First-principles data

tetragonal NaBeP (P4/nmm, No. 129) by GGA-PBEsol (remark: doubtful) -> mean electron mass 0.42 electron masses
orthorhombic LaCuSnS3 (Ama2, No. 40) by r²SCAN -> hole mass (harmonic mean over directions) 0.769 m_e
CdI2-type SiS2, at 1.5 GPa by DD-RSH-CAM -> calculated band gap 2.33 eV
monoclinic Ca3MgC6 (Pm, No. 6) by GGA-PBEsol -> mean electronic relative permittivity 6.340, long-wavelength refractive index (mean over directions) 2.518
trigonal CsKPdC2 (P3m1, No. 156), fixed RbKPdC2 cell by sX-LDA -> calculated band gap 2.72 eV
orthorhombic Ga2S3 (Imm2, No. 44) by GGA-PBEsol -> lowest optical phonon at the zone centre (negative if imaginary) 77.45 cm⁻¹
tetragonal Au2AgIn2Sn (P-4m2, No. 115) by rMS-RPBEl -> density of states within about 0.2 eV of the Fermi level 0.344 states/eV per atom
SC16 AlAs by AM05 -> energy of formation -0.27 eV per atom [experiment: AlAs (F-43m): formation enthalpy = -27.8 kcal/mol (298 K)]
orthorhombic Al6P5As (C222, No. 21), +1.6% [010] uniaxial strain by r²SCAN -> longest distance from Al to its first shell of neighbours 2.438 Å, mean transverse strain -0.511 %
orthorhombic ZrMo2O8, -1.6% biaxial strain parallel to (001) by r2SCAN+D3(BJ)-ATM -> calculated band gap 3.62 eV
rhombohedral Rb4KH5 (R-3m, No. 166) by GGA-PBEsol -> shear modulus (Hill average) 9.36 GPa, Young's modulus (Hill average) 22.57 GPa, elastic constant C11 24.54 GPa, elastic constant C12 6.30 GPa, elastic constant C13 7.40 GPa
monoclinic LuFCl2 (C2/c, No. 15) by SevenNet-0 (machine-learned potential) -> bulk modulus 60 GPa
triclinic Li2CaMgBr4Cl2 (P1, No. 1), -1% [010] uniaxial strain by r²SCAN -> volume 24.7 Å³ per atom
rhombohedral V2S3 (R-3c, No. 167) by GGA-PBEsol -> volume 15.0 Å³ per atom
orthorhombic VRh (Cmmm, No. 65) by r²SCAN -> density 9.546 g/cm³, mean distance to the nearest neighbour 2.481 Å, lattice constant a 5.730 Å, lattice constant b 6.693 Å, lattice constant c 2.792 Å, mean distance from the Rh site to its 13 nearest neighbours 2.717 Å
orthorhombic TaWRu4 (Cmmm, No. 65) by AM05 -> density of states within about 0.2 eV of the Fermi level 1.113 states/eV per atom